Calculated properties

r2SCAN gives alpha-PbO2-type TiO$_2$ a depth of the electron polaron state below the conduction band minimum of 0.79 eV, an E$_{ST}$ (electron) of 0.24 eV and a depth of the self-trapped electron level on Ti of 0.79 eV.